Calculated properties

formula	space group	functional	remark	result
In2O3S3Si2	#1	SevenNet-0 (machine-learned potential)	-	Voigt–Reuss–Hill shear modulus 19.68 GPa; Young's modulus E in the Hill approximation 51.86 GPa; Hill-averaged Poisson ratio 0.317; speed of sound (longitudinal, polycrystalline) 4.321 km/s; speed of sound (shear waves, polycrystal) 2.235 km/s; Debye temperature derived from elastic moduli 283.6 K
AgInTiZr	#99	MACE-MPA-0 (machine-learned potential)	-	Voigt–Reuss–Hill shear modulus 36.89 GPa; Young's modulus E in the Hill approximation 97.60 GPa; c11 129.0 GPa; c12 63.07 GPa; c13 81.09 GPa; c33 118.8 GPa
HfY4Zn6Zr	#12	MACE-MPA-0 (machine-learned potential)	-	Voigt–Reuss–Hill shear modulus 26.49 GPa; Young's modulus E in the Hill approximation 70.16 GPa; maximum zone-centre vibrational frequency of the computational cell 157.1 cm⁻¹; Y2ZrZn3–Y2HfZn3 mixing energy (P-3m1 endmembers as reference) -0.328 meV/atom; Hill-averaged Poisson ratio 0.324; speed of sound (longitudinal, polycrystalline) 3.902 km/s
BaBr6Ni	#166	HSE06	-	Voigt–Reuss–Hill shear modulus 5.35 GPa; Young's modulus E in the Hill approximation 13.65 GPa; c11 8.69 GPa; c12 4.73 GPa; c13 10.47 GPa; c33 56.52 GPa
Mg4S2SeTe	#160	PET-MAD-S 1.6 (machine-learned potential)	-	Voigt–Reuss–Hill shear modulus 18.93 GPa; Young's modulus E in the Hill approximation 50.21 GPa; c11 78.42 GPa; c12 34.92 GPa; c13 30.04 GPa; c33 86.50 GPa
Mg2ZrPt3	P4/mmm	MACE-MPA-0 (machine-learned potential)	-	Voigt–Reuss–Hill shear modulus 28.66 GPa; Young's modulus E in the Hill approximation 79.17 GPa; c11 113.1 GPa; c12 106.1 GPa; c13 106.4 GPa; c33 148.8 GPa
AlBi2O6Sc	#146	MACE-MPA-0 (machine-learned potential)	-	Voigt–Reuss–Hill shear modulus 50.65 GPa; Young's modulus E in the Hill approximation 128.7 GPa; maximum zone-centre vibrational frequency of the computational cell 649.1 cm⁻¹; BiAlO3–BiScO3 mixing energy (R3c endmembers as reference) 11.15 meV/atom; Hill-averaged Poisson ratio 0.271; speed of sound (longitudinal, polycrystalline) 4.629 km/s
GeO4Zr	#141	optPBE-vdW	-	Voigt–Reuss–Hill shear modulus 81.44 GPa; Young's modulus E in the Hill approximation 213.8 GPa; c11 334.3 GPa; c12 72.33 GPa; c13 130.4 GPa
AsGa5P4	#44	PET-OMAD-S (machine-learned potential)	-	Voigt–Reuss–Hill shear modulus 43.77 GPa; Young's modulus E in the Hill approximation 109.9 GPa; Hill-averaged Poisson ratio 0.255; HV (empirical estimate) 6.609 GPa; speed of sound (longitudinal, polycrystalline) 5.494 km/s; speed of sound (shear waves, polycrystal) 3.148 km/s
GePbSi4	#156	PET-OMAD-S (machine-learned potential)	-	Voigt–Reuss–Hill shear modulus 32.13 GPa; Young's modulus E in the Hill approximation 83.00 GPa; c11 114.4 GPa; c12 41.80 GPa; c13 39.02 GPa; c33 130.0 GPa
HfNi4Pt	#216	SevenNet-l3i5 (machine-learned potential)	-	Voigt–Reuss–Hill shear modulus 68.46 GPa; Young's modulus E in the Hill approximation 184.4 GPa; c11 281.6 GPa; c12 159.6 GPa; c44 73.95 GPa; Hill-averaged Poisson ratio 0.347
EuLaPt2Zn2	#164	MACE-MPA-0 (machine-learned potential)	-	Voigt–Reuss–Hill shear modulus 17.76 GPa; Young's modulus E in the Hill approximation 48.85 GPa; c11 112.4 GPa; c12 88.28 GPa; c13 44.21 GPa; c33 64.90 GPa
Al5AsP4	#119	PET-OMat-S (machine-learned potential)	-	Voigt–Reuss–Hill shear modulus 45.38 GPa; Young's modulus E in the Hill approximation 114.3 GPa; c11 149.0 GPa; c12 31.34 GPa; c13 58.46 GPa; c33 120.0 GPa
Al5P4Sb	#119	PET-OMAD-S (machine-learned potential)	-	Voigt–Reuss–Hill shear modulus 36.49 GPa; Young's modulus E in the Hill approximation 94.22 GPa; c11 123.2 GPa; c12 42.06 GPa; c13 58.38 GPa; c33 112.1 GPa
C6MoSi5	#156	MACE-MPA-0 (machine-learned potential)	-	Voigt–Reuss–Hill shear modulus 129.2 GPa; Young's modulus E in the Hill approximation 319.3 GPa; c11 390.9 GPa; c12 110.3 GPa; c13 94.49 GPa; c33 431.4 GPa
MgPb6Se7	#139	SevenNet-0 (machine-learned potential)	-	Voigt–Reuss–Hill shear modulus 20.01 GPa; Young's modulus E in the Hill approximation 51.46 GPa; c11 68.63 GPa; c12 44.21 GPa; c13 10.41 GPa; c33 93.59 GPa
In4S3Te	#6	PET-MAD-S 1.6 (machine-learned potential)	-	Voigt–Reuss–Hill shear modulus 17.63 GPa; Young's modulus E in the Hill approximation 43.43 GPa; maximum zone-centre vibrational frequency of the computational cell 318.5 cm⁻¹; InS–InTe mixing energy (Pnnm endmembers as reference) 31.54 meV/atom; Hill-averaged Poisson ratio 0.232; speed of sound (longitudinal, polycrystalline) 3.096 km/s
Al6As3GaP4	#160	PET-OMat-S (machine-learned potential)	-	Voigt–Reuss–Hill shear modulus 43.51 GPa; Young's modulus E in the Hill approximation 109.1 GPa; c11 139.6 GPa; c12 45.01 GPa; c13 36.05 GPa; c33 151.0 GPa
AgCuInSc	#216	PET-OMat-S (machine-learned potential)	-	Voigt–Reuss–Hill shear modulus 31.24 GPa; Young's modulus E in the Hill approximation 83.95 GPa; c11 106.5 GPa; c12 80.91 GPa; c44 55.94 GPa; Hill-averaged Poisson ratio 0.344
geikielite (MgO3Ti)	#148	PBEsol	-	Voigt–Reuss–Hill shear modulus 89.96 GPa; Young's modulus E in the Hill approximation 230.4 GPa; c11 331.4 GPa; c12 144.7 GPa; c13 93.51 GPa; c33 270.7 GPa
BaSrFeTaO6	F-43m	PBEsol	not the ground state	Voigt–Reuss–Hill shear modulus 77.30 GPa; Young's modulus E in the Hill approximation 199.5 GPa; maximum zone-centre vibrational frequency of the computational cell 802.7 cm⁻¹; max. atomic spin moment ms 3.884 Bohr magnetons; Ba2FeTaO6–Sr2FeTaO6 mixing energy (Fm-3m endmembers as reference) 4.957 meV/atom; Hill-averaged Poisson ratio 0.291
Mg6Ga3SiGe2	C2	PET-OMat-S (machine-learned potential)	-	Voigt–Reuss–Hill shear modulus 20.89 GPa; Young's modulus E in the Hill approximation 55.22 GPa; maximum zone-centre vibrational frequency of the computational cell 299.3 cm⁻¹; Mg2GaSi–Mg2GaGe mixing energy (Amm2 endmembers as reference) 0.845 meV/atom; Hill-averaged Poisson ratio 0.322; speed of sound (longitudinal, polycrystalline) 4.661 km/s
Be4KSb3	#123	PBEsol	-	Voigt–Reuss–Hill shear modulus 9.99 GPa; Young's modulus E in the Hill approximation 27.38 GPa; c11 71.35 GPa; c12 24.53 GPa; c13 20.14 GPa; c33 51.27 GPa
Bi2O8Sb4Te	#2	MACE-MPA-0 (machine-learned potential)	-	Voigt–Reuss–Hill shear modulus 10.83 GPa; Young's modulus E in the Hill approximation 24.66 GPa; Hill-averaged Poisson ratio 0.138; speed of sound (longitudinal, polycrystalline) 2.134 km/s; speed of sound (shear waves, polycrystal) 1.383 km/s; Debye temperature derived from elastic moduli 159.6 K